DFT results

formula & symmetry & case & experimental value & functional & remark & surface energy [J/m2] \\
\hline
(100)-oriented Ta₂Ga₃ surface & #83 & film 22.1 angstroms in thickness & - & r²SCAN & doubtful: it includes the strain energy of another functional's geometry & 1.61 \\
(112̄0)-oriented RuPt surface & #187 & film 5.5 angstroms in thickness & - & r²SCAN & - & 2.49 \\
RhCuAl4 & I422 & (100) surface, 12.0 Å film & - & GGA-PBE & doubtful: it includes the strain energy of another functional's geometry & 1.52 \\
HfPtSi & Pnma & (010) surface, 7.7 Å film & - & GGA-PBEsol & - & 2.57 \\
(100)-oriented HfNbO₄ surface & #59 & film 3.6 angstroms in thickness & - & PET-OMat-S (machine-learned potential) & - & 0.77 \\
(100)-oriented orthorhombic ZnGeN₂ surface & #33 & film 13.8 angstroms in thickness & - & GGA-PBE & - & 1.56 \\
(112̄0)-oriented TiNiSi₄ surface & #166 & film 7.3 angstroms in thickness & - & DFT-LDA & doubtful: it includes the strain energy of another functional's geometry & 1.71 \\
(112̄0)-oriented TiMoC surface & #156 & film 7.5 angstroms in thickness & - & DFT-LDA & doubtful: it includes the strain energy of another functional's geometry & 3.49 \\
(010)-oriented Si₂GeN₄ surface & #11 & film 4.5 angstroms in thickness & - & PBE+D3 & doubtful: it includes the strain energy of another functional's geometry & 2.73 \\
trigonal BaSi2 & P-3m1 & (11-20) surface, 4.1 Å film & - & r²SCAN & - & 0.63 \\
(0001)-oriented alpha-quartz GeO₂ surface & #154 & film 7.7 angstroms in thickness & - & GGA-PBE & - & 0.78 \\
(110)-oriented fluorite-type PtGa₂ surface & #225 & film 6.3 angstroms in thickness & - & GGA-PBE & doubtful: it includes the strain energy of another functional's geometry & 0.97 \\
(100)-oriented Ag₂InGaSe₄ surface & #82 & film 15.0 angstroms in thickness & - & r²SCAN & - & 0.61 \\
AgCuS & Cmcm & (010) surface, 13.4 Å film & - & GGA-PBEsol & - & 0.42 \\
(101̄0)-oriented w-AlN surface & - & film 5.4 angstroms in thickness & - & MEAM (force field) & - & 1.60 \\
(001)-oriented LuNbO₄ surface & #13 & film 10.4 angstroms in thickness & - & MACE-MPA-0 (machine-learned potential) & - & 0.91 \\
TiSe & P63/mmc & (10-10) surface, 11.6 Å film & - & GGA-PBEsol & - & 1.07 \\
(010)-oriented TaVO₅ surface & #11 & film 3.7 angstroms in thickness & - & PET-OMAD-S (machine-learned potential) & - & 0.53 \\
(110)-oriented B2 TiRu surface & #221 & film 8.7 angstroms in thickness & - & r²SCAN & doubtful: it includes the strain energy of another functional's geometry & 2.81 \\
rhombohedral Bi & R-3m & (11-20) surface, 11.3 Å film & Bi (phase not stated): mean surface energy 0.55 J/m² (523 K, approximate value) & PBE+D3(BJ) & doubtful: it includes the strain energy of another functional's geometry & 0.62 \\
(001)-oriented NaSbO₂ surface & #15 & film 8.7 angstroms in thickness & - & MACE-MPA-0 (machine-learned potential) & - & 0.37 \\
(111)-oriented alpha-Al surface & - & film 11.7 angstroms in thickness & Al (Fm-3m): mean surface energy 1.14 J/m² (in ultra high vacuum or helium) & GGA-PBE & - & 0.82 \\
(112̄0)-oriented wurtzite CdO surface & - & film 5.5 angstroms in thickness & CdO (Fm-3m): mean surface energy 0.5 J/m² (rough surface enthalpy from heat of dissolution of powder, heat of solution calorimetry) & DFT-LDA & doubtful: it includes the strain energy of another functional's geometry & 1.20 \\
(111)-oriented Pd surface & #225 & film 17.9 angstroms in thickness & Pd (fcc, Fm-3m): mean surface energy 2.1 J/m² & MEAM (force field) & - & 1.43 \\
(112̄0)-oriented Y₂CH₂ surface & #164 & film 7.3 angstroms in thickness & - & GGA-PBEsol & - & 1.56 \\
HfSnS4 & Imma & (110) surface, 10.3 Å film & - & PET-OMAD-S (machine-learned potential) & - & 0.46 \\
(100)-oriented LaBiOSe₂ surface & #129 & film 4.1 angstroms in thickness & - & GGA-PBEsol & - & 0.41 \\
(110)-oriented rutile-type IrO₂ surface & - & film 16.0 angstroms in thickness & - & GGA-PBE & - & 1.46 \\
(010)-oriented ordered Sn₀.₅Ge₀.₅O₂ surface & #65 & film 6.6 angstroms in thickness & - & GGA-PBEsol & - & 0.98 \\
(010)-oriented MgSn₂O₃ surface & #11 & film 4.0 angstroms in thickness & - & DFT-LDA & doubtful: it includes the strain energy of another functional's geometry & 0.53 \\
Cr2In & I4/mmm & (101) surface, 8.6 Å film & - & DFT-LDA & doubtful: it includes the strain energy of another functional's geometry & 1.99 \\
C54 TiSi2 & Fddd & (001) surface, 6.4 Å film & - & DFT-LDA & doubtful: it includes the strain energy of another functional's geometry & 2.30 \\